First-principles data

r2SCAN+rVV10 gives a-GeTeSe (atomic ratio Ge:Te:Se = 5:85:10) (remark: a learned potential made the glass; its conductivities tend to be high) a Cahill-Pohl lower limit to the thermal conductivity at 300 K of 0.22 W/(m K), a glass-limit thermal conductivity from Cahill's formula for T ≫ Θ_D of 0.22 W/(m K), a compressional wave velocity of 2.13 km/s and a shear wave velocity of 1.12 km/s.
r2SCAN+rVV10 predicts that amorphous Ge39Sb28Se20Te13 (remark: a learned potential made the glass; its conductivities tend to be high) has a Cahill-Pohl lower limit to the thermal conductivity at 300 K of 0.34 W/(m K), a glass-limit thermal conductivity from Cahill's formula for T ≫ Θ_D of 0.34 W/(m K), a compressional wave velocity of 2.77 km/s and a shear wave velocity of 1.55 km/s.
r2SCAN+rVV10 gives a-Si–Y–Al–O–N (21.8 at.% Si, 13.9 at.% Y, 1.9 at.% Al, 53.1 at.% O and 9.4 at.% N) (remark: a learned potential made the glass) a Cahill-Pohl lower limit to the thermal conductivity at 300 K of 1.1 W/(m K), a glass-limit thermal conductivity from Cahill's formula for T ≫ Θ_D of 1.3 W/(m K), a compressional wave velocity of 6.15 km/s and a shear wave velocity of 3.29 km/s.
r2SCAN+rVV10 gives amorphous Hf53Al27Si20 oxide (remark: a learned potential made the glass) a Cahill-Pohl lower limit to the thermal conductivity at 300 K of 0.97 W/(m K), a glass-limit thermal conductivity from Cahill's formula for T ≫ Θ_D of 1.1 W/(m K), a compressional wave velocity of 5.01 km/s and a shear wave velocity of 2.68 km/s.
r2SCAN+rVV10 predicts that amorphous Si50Bi39Hf11 oxide (remark: a learned potential made the glass) has a Cahill-Pohl lower limit to the thermal conductivity at 300 K of 0.70 W/(m K), a glass-limit thermal conductivity from Cahill's formula for T ≫ Θ_D of 0.75 W/(m K), a compressional wave velocity of 3.71 km/s and a shear wave velocity of 2.13 km/s.
r2SCAN+rVV10 predicts that a-Ti30Si3.3O66.7 (remark: a learned potential made the glass) has a Cahill-Pohl lower limit to the thermal conductivity at 300 K of 1.2 W/(m K), a glass-limit thermal conductivity from Cahill's formula for T ≫ Θ_D of 1.5 W/(m K), a compressional wave velocity of 6.50 km/s and a shear wave velocity of 3.53 km/s.
r2SCAN+rVV10 predicts that amorphous Si55Zr25Ti20 oxide (remark: a learned potential made the glass) has a Cahill-Pohl lower limit to the thermal conductivity at 300 K of 1.0 W/(m K), a glass-limit thermal conductivity from Cahill's formula for T ≫ Θ_D of 1.2 W/(m K), a compressional wave velocity of 5.66 km/s and a shear wave velocity of 3.28 km/s.
r2SCAN+rVV10 gives a-SiSe (atomic ratio Si:Se = 42:58) (remark: a learned potential made the glass; its conductivities tend to be high) a Cahill-Pohl lower limit to the thermal conductivity at 300 K of 0.32 W/(m K), a glass-limit thermal conductivity from Cahill's formula for T ≫ Θ_D of 0.33 W/(m K), a compressional wave velocity of 2.68 km/s and a shear wave velocity of 1.54 km/s.